DFT results

Task: estimate the r2SCAN ΔSCF on r2SCAN+rVV10 geometries result for a Cl atom (no bond to the surface; accepting 3 H bonds from O) of reacted HCl (split into Cl (with no bond to the surface) and H (on O)) on hydroxylated α-Al₂O₃(0001) (15.3 bridging OH/nm²) (coverage 0.73 per nm²) (remark: its lab check passed, but had no case like this; other products may be lower).
Answer: binding energy E_b of the chlorine 2p3/2 level with respect to the vacuum level of the surface without adsorbates (calibrated to one measured line) 201.84 eV